First-principles data

Within LDA, the BiIn3Se6 (010) surface (P2_1/m) (6.2 Å thin film) (remark: doubtful: it includes the strain energy of another functional's geometry) is found to have an E_surf of 0.59 J/m².

Within r2SCAN, Ti2TaNi2Al5 (P4/mbm) is found to have a DOS within ~0.4 eV of E_F of 0.591 states/eV per atom.

Within r2SCAN+SOC, a bismuth dopant on a germanium site (next to 10 Mo) in Mo5Ge3 (C2/c) (substituted fraction x = 1/12) is found to have a DOS within ~0.4 eV of E_F of 0.686 states/eV per atom.

Within rVV10, a two-dimensional crystal of TiSn2Pt2Se10 (C2/m) (thickness of 2 layers) is found to have a DOS within ~0.2 eV of E_F of 0.219 states/eV per atom.

Within HSE06, the (001) surface of BaPd4B (Pnma) (17.9 Å film) is found to have a DOS within ~0.2 eV of E_F of 0.211 states/eV per atom.

A neutral V-on-Ti antisite (site 4 of 4) in ZrTi4VN6 (P1) (36-atom cell, from the pure elements) was studied in HSE06 (remark: doubtful: it includes the strain energy of another functional's geometry), where its energy of formation equals 1.23 eV.

FeMnAl2 (P4/mmm) was studied in PBEsol+DMFT, where its largest long-lived d-shell local moment in the paramagnetic state equals 2.542 μ_B and its maximum instantaneous local moment of a d shell equals 2.938 μ_B.

Within HSE06, the MgPb2Se3 (10-10) surface (P-3m1) (10.8 Å thin film) is found to have an ionization energy of 4.77 eV.